(10-10)-oriented rhombohedral Al4PdIr2La surface (#166), 3.7 Å film | DFT-r2SCAN | average nearest-neighbor distance ⟨dNN⟩: 2.502 Å | geometric slab thickness excluding atomic radii: 4.880 Å | separation of the closest pair of atoms: 2.308 Å
(110)-oriented orthorhombic Pu surface (#70), 10.3 Å film | DFT-r2SCAN | average nearest-neighbor distance ⟨dNN⟩: 2.362 Å | geometric slab thickness excluding atomic radii: 8.883 Å | separation of the closest pair of atoms: 2.331 Å
(110)-oriented Heusler AlTiZr2 surface, 9.5 Å film | DFT-r2SCAN | average nearest-neighbor distance ⟨dNN⟩: 2.845 Å | geometric slab thickness excluding atomic radii: 7.271 Å | separation of the closest pair of atoms: 2.823 Å
(001)-oriented monoclinic PdFeSb4 surface (#14), 12.8 Å film | DFT-PBEsol | average nearest-neighbor distance ⟨dNN⟩: 2.536 Å | geometric slab thickness excluding atomic radii: 10.47 Å | separation of the closest pair of atoms: 2.422 Å
monoclinic Zr3S2Se3Te (#8), 2D form, 1 layer | HSE06+D3 | average nearest-neighbor distance ⟨dNN⟩: 2.628 Å | thickness t measured between outermost atomic centres: 3.451 Å | lattice constant a: 3.775 Å | lattice constant b: 19.60 Å
(100)-oriented tetragonal Os2CeSi2 surface (#139), 6.2 Å film | DFT-r2SCAN | average nearest-neighbor distance ⟨dNN⟩: 2.520 Å | geometric slab thickness excluding atomic radii: 4.258 Å | separation of the closest pair of atoms: 2.330 Å
(110)-oriented tetragonal TaNaN2 surface (#122), 15.0 Å film | DFT-HSE06 | average nearest-neighbor distance ⟨dNN⟩: 2.040 Å | geometric slab thickness excluding atomic radii: 13.60 Å | separation of the closest pair of atoms: 1.782 Å
(11-20)-oriented trigonal Ac2S2Te surface (#164), 9.7 Å film | DFT-HSE06 | average nearest-neighbor distance ⟨dNN⟩: 2.953 Å | geometric slab thickness excluding atomic radii: 7.520 Å | separation of the closest pair of atoms: 2.794 Å
monoclinic SnHf3S8 (#10), 2D form, 2 layers | r2SCAN+D3(BJ) | average nearest-neighbor distance ⟨dNN⟩: 2.534 Å | thickness t measured between outermost atomic centres: 8.980 Å | average interlayer spacing: 5.930 Å
(100)-oriented tetragonal NiCoLaAs2 surface (#119), 8.1 Å film | DFT-PBEsol | average nearest-neighbor distance ⟨dNN⟩: 2.414 Å | geometric slab thickness excluding atomic radii: 6.625 Å | separation of the closest pair of atoms: 2.238 Å
(11-20)-oriented rhombohedral GaPt6Ba2As surface (#166), 13.4 Å film | DFT-r2SCAN | average nearest-neighbor distance ⟨dNN⟩: 2.612 Å | geometric slab thickness excluding atomic radii: 12.40 Å | separation of the closest pair of atoms: 2.429 Å
ZnCoIr2, film, in (110) orientation,, about 8 Å thick, with Fe for the outermost Co | DFT-PBEsol | average nearest-neighbor distance ⟨dNN⟩: 2.534 Å | thickness t measured between outermost atomic centres: 6.004 Å | distance from a substituent to the closest unsubstituted atom of the slab: 2.480 Å
(100)-oriented monoclinic Ni2Co2Ru surface (#12), 10.8 Å film | DFT-r2SCAN | average nearest-neighbor distance ⟨dNN⟩: 2.432 Å | geometric slab thickness excluding atomic radii: 9.939 Å | separation of the closest pair of atoms: 2.378 Å
(001)-oriented orthorhombic AgY2Se surface (#63), 8.3 Å film | DFT-r2SCAN | average nearest-neighbor distance ⟨dNN⟩: 2.860 Å | geometric slab thickness excluding atomic radii: 6.465 Å | separation of the closest pair of atoms: 2.798 Å
(100)-oriented tetragonal Ga2Ca2Sr surface (#139), 7.3 Å film | DFT-r2SCAN | average nearest-neighbor distance ⟨dNN⟩: 2.877 Å | geometric slab thickness excluding atomic radii: 5.675 Å | separation of the closest pair of atoms: 2.334 Å
(101)-oriented tetragonal Pd2Pt4Mg2B surface (#139), 9.3 Å film | DFT-r2SCAN | average nearest-neighbor distance ⟨dNN⟩: 2.237 Å | geometric slab thickness excluding atomic radii: 7.181 Å | separation of the closest pair of atoms: 2.048 Å
(010)-oriented orthorhombic Cu2BaP4 surface (#70), 7.5 Å film | DFT-r2SCAN | average nearest-neighbor distance ⟨dNN⟩: 2.359 Å | geometric slab thickness excluding atomic radii: 6.421 Å | separation of the closest pair of atoms: 2.174 Å
(100)-oriented triclinic Ga2Cu3Au6 surface (#2), 4.6 Å film | DFT-PBEsol | average nearest-neighbor distance ⟨dNN⟩: 2.536 Å | geometric slab thickness excluding atomic radii: 2.887 Å | separation of the closest pair of atoms: 2.472 Å
Nb2Te (P4/nmm), sheet, 2 layers | r2SCAN+D3(BJ) | average nearest-neighbor distance ⟨dNN⟩: 2.861 Å | thickness t measured between outermost atomic centres: 18.16 Å | average interlayer spacing: 10.60 Å
(001)-oriented K2NiF4-type RuSr2O4 surface, 6.3 Å film | DFT-r2SCAN | average nearest-neighbor distance ⟨dNN⟩: 2.181 Å | geometric slab thickness excluding atomic radii: 4.133 Å | separation of the closest pair of atoms: 1.926 Å
Zr2RuGe2 (P4/mbm), (100) surface, 9.7 Å film | DFT-r2SCAN | average nearest-neighbor distance ⟨dNN⟩: 2.619 Å | geometric slab thickness excluding atomic radii: 8.838 Å | separation of the closest pair of atoms: 2.476 Å
(11-20)-oriented trigonal LuLaO3 surface (#156), 7.5 Å film | DFT-r2SCAN | average nearest-neighbor distance ⟨dNN⟩: 2.189 Å | geometric slab thickness excluding atomic radii: 6.003 Å | separation of the closest pair of atoms: 2.117 Å
(100)-oriented orthorhombic Ni3B surface (#63), 4.1 Å film | DFT-r2SCAN | average nearest-neighbor distance ⟨dNN⟩: 1.987 Å | geometric slab thickness excluding atomic radii: 2.672 Å | separation of the closest pair of atoms: 1.948 Å
(11-20)-oriented rhombohedral Al2CuAg2 surface (#160), 7.1 Å film | DFT-r2SCAN | average nearest-neighbor distance ⟨dNN⟩: 2.583 Å | geometric slab thickness excluding atomic radii: 5.881 Å | separation of the closest pair of atoms: 2.429 Å